Calculated properties

GeH3F + HF → GeH2F2 + H2 (gas-phase protonolysis) / ωB97X-D3(BJ) / r(Ge–H) of the reacting bond in the first reactant: 1.53 Å / Mayer bond order (MBO) of the reactive Ge–H bond in the first reactant: 0.95 / Hirshfeld charge of Ge in the first reactant: 0.41 e / H–F interatomic distance for the bond undergoing reaction in the second reactant: 0.93 Å / Mayer bond order of the second reactant's reacting hydrogen–fluorine bond: 0.97